{"compound": "GeSi5N8", "space_group": "Pm, #6", "system": "neutral germanium-on-silicon antisite defect (site 4 of 5), 28-atom simulation cell", "method": "DFT (r2SCAN)", "mean outward shift of the defect site's first shell of neighbours [Å]": 0.078, "largest shift of a host atom [Å]": 0.086}
{"compound": "Ga4C3", "space_group": "R-3m", "system": "neutral C vacancy (6-fold site), 28-atom cell", "method": "DFT (PBEsol)", "mean outward shift of the defect site's first shell of neighbours [Å]": -0.046, "largest shift of a host atom [Å]": 0.060}
{"compound": "yttrium scandium indium nitride (YSc3In2N6)", "space_group": "Pmm2, #25", "system": "neutral scandium vacancy (site 3 of 3), 24-atom simulation cell", "method": "DFT (PBEsol)", "mean outward shift of the defect site's first shell of neighbours [Å]": 0.199, "largest shift of a host atom [Å]": 0.250}
{"compound": "WMo3Se2Te6", "space_group": "Pm", "system": "neutral W-on-Mo antisite (site 2 of 3), 24-atom cell", "method": "r2SCAN+rVV10", "mean outward shift of the defect site's first shell of neighbours [Å]": -0.001, "largest shift of a host atom [Å]": 0.008}
{"compound": "gallium vanadium telluride (GaVTe4)", "space_group": "P2/m, #10", "system": "neutral tellurium vacancy (next to 2 Ga and 1 V), 24-atom simulation cell", "method": "PBE+D3(BJ)", "mean outward shift of the defect site's first shell of neighbours [Å]": 0.056, "largest shift of a host atom [Å]": 0.245}
{"compound": "Mg3Cd5Se2Te6", "space_group": "R3m", "system": "neutral Mg-on-Cd antisite (site 2 of 5), 48-atom cell", "method": "DFT (LDA)", "mean outward shift of the defect site's first shell of neighbours [Å]": -0.021, "largest shift of a host atom [Å]": 0.023}
{"compound": "LaBC", "space_group": "I4mm", "system": "neutral C vacancy, 24-atom cell", "method": "DFT (r2SCAN)", "mean outward shift of the defect site's first shell of neighbours [Å]": -1.338, "largest shift of a host atom [Å]": 1.338}
{"compound": "Mo2Se3Te", "space_group": "P3m1, #156", "system": "neutral tellurium vacancy, 24-atom simulation cell", "method": "r2SCAN+D3(BJ)", "mean outward shift of the defect site's first shell of neighbours [Å]": -0.077, "largest shift of a host atom [Å]": 0.097}
{"compound": "Ge2Si5", "space_group": "C2/m, #12", "system": "neutral germanium-on-silicon antisite defect (site 2 of 5), 42-atom simulation cell", "method": "DFT (PBEsol)", "mean outward shift of the defect site's first shell of neighbours [Å]": 0.039, "largest shift of a host atom [Å]": 0.040}
{"compound": "Al2CS", "space_group": "R3m", "system": "neutral Al vacancy (3-fold site), under -2% of biaxial strain in the (0001) plane (on the ordered crystal's own axes), 28-atom cell", "method": "DFT (PBE)", "mean outward shift of the defect site's first shell of neighbours [Å]": 0.240, "largest shift of a host atom [Å]": 0.242}
{"compound": "scandium indium aluminum nitride (ScInAlN3)", "space_group": "P3m1, #156", "system": "neutral aluminum vacancy, 24-atom simulation cell", "method": "DFT (LDA)", "mean outward shift of the defect site's first shell of neighbours [Å]": 0.142, "largest shift of a host atom [Å]": 0.171}
{"compound": "Ti-Nb-Ru-Al compound TiNbRu4Al2", "space_group": "R-3m, #166", "system": "neutral aluminum vacancy, 32-atom simulation cell", "method": "DFT (PBE)", "mean outward shift of the defect site's first shell of neighbours [Å]": 0.004, "largest shift of a host atom [Å]": 0.038}
{"compound": "Ga2Al2P3As", "space_group": "Pm, #6", "system": "neutral aluminum-on-gallium antisite defect (site 4 of 4), 32-atom simulation cell", "method": "DFT (PBEsol)", "mean outward shift of the defect site's first shell of neighbours [Å]": 0.003, "largest shift of a host atom [Å]": 0.011}
{"compound": "scandium indium nitride (Sc3In2N5)", "space_group": "C2/m, #12", "system": "neutral scandium-on-indium antisite defect, 30-atom simulation cell", "method": "DFT (PBE)", "mean outward shift of the defect site's first shell of neighbours [Å]": -0.053, "largest shift of a host atom [Å]": 0.088}
{"compound": "potassium mercury phosphide (K4HgP2)", "space_group": "R-3m, #166", "system": "neutral mercury vacancy, 28-atom simulation cell", "method": "DFT (PBE)", "mean outward shift of the defect site's first shell of neighbours [Å]": -0.033, "largest shift of a host atom [Å]": 0.172}
{"compound": "Heusler NbRu2Al", "system": "neutral ruthenium-on-aluminum antisite defect, 32-atom simulation cell", "method": "DFT (r2SCAN)", "mean outward shift of the defect site's first shell of neighbours [Å]": 0.037, "largest shift of a host atom [Å]": 0.037}
{"compound": "tetragonal perovskite lead titanate", "system": "neutral titanium vacancy, 30-atom simulation cell", "method": "DFT (PBEsol)", "remark": "doubtful", "mean outward shift of the defect site's first shell of neighbours [Å]": 0.328}
{"compound": "indium aluminum antimonide (InAlSb2)", "space_group": "P3m1, #156", "system": "neutral aluminum-on-indium antisite defect, 36-atom simulation cell", "method": "DFT (PBEsol)", "mean outward shift of the defect site's first shell of neighbours [Å]": -0.115, "largest shift of a host atom [Å]": 0.122}
{"compound": "palladium nickel phosphide (PdNiP)", "space_group": "P31m, #157", "system": "neutral nickel-on-palladium antisite defect, 27-atom simulation cell", "method": "DFT (PBEsol)", "mean outward shift of the defect site's first shell of neighbours [Å]": -0.055, "largest shift of a host atom [Å]": 0.107}
{"compound": "indium gallium phosphide (InGa2P3)", "space_group": "P63mc, #186", "system": "neutral gallium-on-phosphorus antisite defect (next to 4 Ga), 36-atom simulation cell", "method": "DFT (r2SCAN)", "mean outward shift of the defect site's first shell of neighbours [Å]": 0.068, "largest shift of a host atom [Å]": 0.079}
{"compound": "zinc-blende InSb", "space_group": "F-43m", "system": "neutral Sb vacancy, 32-atom cell", "method": "DFT (LDA)", "mean outward shift of the defect site's first shell of neighbours [Å]": -0.450, "largest shift of a host atom [Å]": 0.450}
{"compound": "ε-dititanium nitride", "space_group": "P42/mnm, #136", "system": "neutral titanium vacancy, 24-atom simulation cell", "method": "DFT (PBEsol)", "mean outward shift of the defect site's first shell of neighbours [Å]": 0.019, "largest shift of a host atom [Å]": 0.101}
{"compound": "θ-alumina", "system": "neutral oxygen vacancy (site 2 of 3), 30-atom simulation cell", "method": "DFT (PBEsol)", "mean outward shift of the defect site's first shell of neighbours [Å]": -0.030, "largest shift of a host atom [Å]": 0.201}
{"compound": "magnesium zinc oxide (MgZn3O4)", "space_group": "Pmm2, #25", "system": "neutral oxygen vacancy (next to 2 Mg and 2 Zn), 32-atom simulation cell", "method": "DFT (r2SCAN)", "mean outward shift of the defect site's first shell of neighbours [Å]": -0.105, "largest shift of a host atom [Å]": 0.264}